DFT results

Q: What does r2SCAN+rVV10 give for S4SeTe2Y4 (space group C2/m, No. 12)?
A: The first-neighbor distance r(Y–S) is 2.69 Å, the shortest Te–Te distance is 2.79 Å and the first-neighbor distance r(Y–Se) is 2.95 Å.

Task: estimate the r2SCAN result for Ca3Ga4Ge4 (space group C2/m, No. 12) (remark: metallic, and in good metals electrons carry most of the heat).
Answer: B/G 2.14, longitudinal wave speed cL 4.36 km/s, shear sound velocity 2.34 km/s, mean acoustic wave velocity 2.61 km/s, θ_Debye 278 K and minimal lattice thermal conductivity (k_min) 0.64 W/(m·K)

Q: What does HSE06 give for NaPaCl5 (space group C2/c)?
A: The calculated energy gap is 3.32 eV.

Task: estimate the r2SCAN result for InIr2Si2 (space group I4/mmm, No. 139).
Answer: modulus of rigidity 29.6 GPa, Young's modulus of elasticity 83.7 GPa, Poisson's coefficient ν 0.42, theoretical density 11.5 g/cc, bulk modulus −V(∂P/∂V) 166 GPa and universal anisotropy 3.8

Task: estimate the r2SCAN result for Al2Sr3Zn3 (space group Cmcm, No. 63).
Answer: imaginary part of the interband dielectric function at 3 eV 9.4 and imaginary part of the interband dielectric function at 5 eV 3.6

Q: What does r2SCAN+rVV10 give for Zr2VTe4 (space group C2/m)?
A: The modulus of rigidity is 39.0 GPa, the Young's modulus of elasticity is 95.3 GPa, the Poisson's coefficient ν is 0.22, the theoretical density is 6.75 g/cc, the bulk modulus −V(∂P/∂V) is 57.3 GPa and the universal anisotropy is 0.69.

Task: estimate the r2SCAN+U result for Co2CsO6Pa (space group Cmcm, No. 63).
Answer: distance to the convex hull 123 meV/atom, theoretical density 5.36 g/cc and spin-orbit-corrected formation energy per atom -2.199 eV atom⁻¹

Task: estimate the r2SCAN+U result for FeO4Sr2 (space group I4/mmm, No. 139).
Answer: imaginary part of the interband dielectric function at 0.5 eV 3.5, imaginary part of the interband dielectric function at 0.75 eV 2.1, imaginary part of the interband dielectric function at 1 eV 1.5, imaginary part of the interband dielectric function at 1.25 eV 0.99, imaginary part of the interband dielectric function at 1.5 eV 0.78 and imaginary part of the interband dielectric function at 2 eV 1.3

Q: What does r2SCAN+rVV10 give for C30H18F12N6P2RhS6 (space group C2/m, No. 12)?
A: The magnetic moment is 0.01 μB/atom.

Task: estimate the r2SCAN result for Ba2Au3Sn6 (space group P-62m).
Answer: 5p orbital population per Ba atom (occupied states) 6.0, DOS-weighted average of E − EF over occupied Ba 5p states -14.10 eV, 5d orbital population per Au atom (occupied states) 9.6, DOS-weighted average of E − EF over occupied Au 5d states -5.21 eV, 5s orbital population per Sn atom (occupied states) 1.6 and DOS-weighted average of E − EF over occupied Sn 5s states -7.32 eV

Task: estimate the r2SCAN result for Ge3La4Zn (space group Pmm2, No. 25).
Answer: calculated energy gap 0.00 eV

Q: What does r2SCAN give for Mg2Pt4Zn3 (space group C2/m)?
A: The resistivity–mean free path product along the worst axis is 18.4 ×10⁻¹⁶ Ω m².

Task: estimate the r2SCAN result for Al8MoRh2 (space group Immm, No. 71).
Answer: Mo 4d PDOS at EF (states/eV/Mo atom) 0.27, Rh 4d PDOS at EF (states/eV/Rh atom) 0.17 and Al 3p PDOS at EF (states/eV/Al atom) 0.10

Task: estimate the r2SCAN result for Co4InTi (space group F-43m, No. 216).
Answer: magnetic moment 1.04 μB/atom

Q: What does HSE06 give for IO8S2Tl (space group C2/m, No. 12)?
A: The calculated minimum direct energy gap is 4.08 eV, the calculated band gap including spin-orbit coupling is 3.93 eV and the calculated min. direct gap (incl. SOC) is 4.02 eV.

Task: estimate the r2SCAN result for Ge5Pr2Rh3 (space group Ibam, No. 72).
Answer: average volume per atom 18.5 Å³/atom

Task: estimate the r2SCAN+U result for CaCrF6In2 (space group Pmmn, No. 59).
Answer: magnetic moment 0.00 μB/atom

Task: estimate the r2SCAN result for MnP3 (space group Pnma, No. 62).
Answer: modulus of rigidity 93.4 GPa, Young's modulus of elasticity 218 GPa, Poisson's coefficient ν 0.17, theoretical density 4.18 g/cc, bulk modulus −V(∂P/∂V) 98.0 GPa and universal anisotropy 1.6

Q: What does r2SCAN + SOC give for defect chalcopyrite cadmium selenogallate?
A: The SOC-induced split-off energy of the valence band is 0.39 eV, the hole-band spin splitting is 0.00 meV and the spin splitting of the conduction band is 0.00 meV.

Q: What does r2SCAN+rVV10 give for K2BaSrCl6 (space group P21/c)?
A: The average volume per atom is 32.6 Å³/atom.

Task: estimate the r2SCAN result for B2CuNi2 (space group P4/mbm, No. 127).
Answer: mean ε2 over 800–2500 nm (interband only, no Drude term) 29

Task: estimate the r2SCAN result for Y4Ga3Al (space group Pmm2).
Answer: formation energy per atom -0.69 eV atom⁻¹

Task: estimate the r2SCAN result for F9Na2RhTl3 (space group P-3m1, No. 164).
Answer: DOS effective mass md* of the conduction band 9.1 m_e, CB effective density of states at 300 K 6.9e+20 cm⁻³, CB1–CB2 separation within the CBM spin channel 2.31 eV, hole mass 3.5 m_e, valence-band density-of-states effective mass 5.4 m_e and Nv at 300 K 3.2e+20 cm⁻³

Q: What does r2SCAN+rVV10 give for CrCs2S6U2 (space group C2/m, No. 12)?
A: The magnetization is 0.29 T and the spin polarization of the density of states at the Fermi level is 100 %.